First-principles data

With DFT (r2SCAN), we obtain for a Ga atom (bonded to 4 O; 3.19 Å from the defect) at an O vacancy (charge 0; the missing O was bonded to 1 In, 1 Ga and 1 Zn; nearest metals Ga at 1.8 Å, In at 2.1 Å, Zn at 2.4 Å, Ga at 2.8 Å and Ga at 3.2 Å) in InGaZnO4 (amorphous) (remark: not checked against measurements; a learned potential made the glass; it may ionize in a larger cell; with the core hole its sign may differ) a Ga 1s binding energy shift in the initial-state approximation, relative to the Ga mean in the pristine film of 0.04 eV and a Ga 1s binding energy shift without final-state effects, relative to the same atom in the absence of the defect of 0.10 eV.